crystal & space group & case & method & remark & electron affinity [eV] \\
\hline
Bi$_{2}$PbTe$_{4}$ & - & free-standing 2D crystal & HSE & - & 4.35 \\
monoclinic Bi$_{3}$SbTe$_{6}$ & Pm & free-standing 2D crystal, 2L & PBE+D3(BJ) & doubtful & 4.37 \\